Computed values

[r2SCAN+rVV10] HgCsBr3 [No. 167]: ρ = 5.57 g/cc, energy above the convex hull of competing phases = 15 meV per atom, cohesive energy = 2.36 eV/atom, Fermi-level density of states = 0.14 per eV per atom
[DFT-r2SCAN] AgTaBa [No. 65]: ρ = 7.74 g/cc, energy above the convex hull of competing phases = 88 meV per atom, cohesive energy = 4.38 eV/atom, Fermi-level density of states = 0.84 per eV per atom
[DFT-r2SCAN] Th5FePd14 [C2/m]: ρ = 12.22 g/cc, energy above the convex hull of competing phases = 68 meV per atom, cohesive energy = 5.42 eV/atom, Fermi-level density of states = 0.25 per eV per atom
[DFT-r2SCAN] Co2MgCaN2 [No. 115]: ρ = 4.32 g/cc, cohesive energy = 4.35 eV/atom, Fermi-level density of states = 0.022 per eV per atom
[r2SCAN+U+rVV10] RuCrSbO7 [No. 20]: ρ = 6.02 g/cc, energy above the convex hull of competing phases = 47 meV per atom, Fermi-level density of states = 0.22 per eV per atom
[DFT-r2SCAN] InZnGeN3 [No. 169]: ρ = 6.47 g/cc, energy above the convex hull of competing phases = 42 meV per atom, cohesive energy = 3.90 eV/atom
[DFT-r2SCAN] AuYF6 [No. 89]: ρ = 5.68 g/cc, energy above the convex hull of competing phases = 93 meV per atom, cohesive energy = 4.34 eV/atom
[r2SCAN+rVV10] Hg2SrAs2 [No. 164]: ρ = 8.23 g/cc, energy above the convex hull of competing phases = 44 meV per atom, cohesive energy = 2.43 eV/atom, Fermi-level density of states = 0.04 per eV per atom
[r2SCAN+rVV10] Au2Mn2Te [No. 119]: ρ = 9.41 g/cc, energy above the convex hull of competing phases = 67 meV per atom, cohesive energy = 3.75 eV/atom, Fermi-level density of states = 0.17 per eV per atom
[r2SCAN+rVV10] Fe3Sb2 [No. 12]: ρ = 7.04 g/cc, energy above the convex hull of competing phases = 36 meV per atom, cohesive energy = 4.04 eV/atom
[r2SCAN+rVV10] TiSi2N4 [No. 62]: ρ = 3.38 g/cc, energy above the convex hull of competing phases = 103 meV per atom, cohesive energy = 6.20 eV/atom
[DFT-r2SCAN] MgSrF4 [No. 36]: ρ = 3.92 g/cc, energy above the convex hull of competing phases = 18 meV per atom, cohesive energy = 5.19 eV/atom; vs observed: MgSrF4 (Cmcm): density = 3.9 g/cm³ (X-ray density, X-ray powder diffraction)
[DFT-r2SCAN] NiSi2 [Fm-3m]: ρ = 4.89 g/cc, energy above the convex hull of competing phases = -30 meV per atom, cohesive energy = 5.01 eV/atom, Fermi-level density of states = 0.27 per eV per atom; vs observed: density = 4.89 g/cm³ (cubic)
[r2SCAN+rVV10] BAsO3 [R3]: ρ = 3.33 g/cc, energy above the convex hull of competing phases = 83 meV per atom, cohesive energy = 5.44 eV/atom
[r2SCAN+U] Sr2LaMn2FeO9 [P-3c1]: ρ = 6.06 g/cc, energy above the convex hull of competing phases = -4 meV per atom
[r2SCAN+U] W2TiO6 [No. 2]: ρ = 8.32 g/cc, energy above the convex hull of competing phases = 23 meV per atom
[DFT-r2SCAN] CuFe2Hf5 [No. 194]: ρ = 12.07 g/cc, energy above the convex hull of competing phases = 309 meV per atom, cohesive energy = 5.47 eV/atom, Fermi-level density of states = 0.87 per eV per atom
[r2SCAN+rVV10] CuGe2Sb2 [No. 141]: ρ = 5.89 g/cc, energy above the convex hull of competing phases = 85 meV per atom, cohesive energy = 3.48 eV/atom, Fermi-level density of states = 0.23 per eV per atom
[DFT-r2SCAN] Al15NiCo19 [No. 79]: ρ = 6.57 g/cc, cohesive energy = 4.66 eV/atom, Fermi-level density of states = 0.405 per eV per atom
[DFT-r2SCAN] BaRuI6 [P-1]: ρ = 4.62 g/cc, energy above the convex hull of competing phases = 25 meV per atom, cohesive energy = 2.82 eV/atom
[r2SCAN+rVV10] Hf2SnW2Se10 [P312], no spin: ρ = 7.35 g/cc, cohesive energy = 4.95 eV/atom, Fermi-level density of states = 0.128 per eV per atom
[r2SCAN+rVV10] WMnCu2Te5 [No. 5]: ρ = 7.14 g/cc, cohesive energy = 3.78 eV/atom, Fermi-level density of states = 0.31 per eV per atom
[DFT-r2SCAN] Ga7B3 [No. 204]: ρ = 5.58 g/cc, cohesive energy = 3.61 eV/atom, Fermi-level density of states = 0.463 per eV per atom
[DFT-r2SCAN] Sn4Al2Ru [No. 5]: ρ = 5.73 g/cc, energy above the convex hull of competing phases = 24 meV per atom, cohesive energy = 4.09 eV/atom, Fermi-level density of states = 0.06 per eV per atom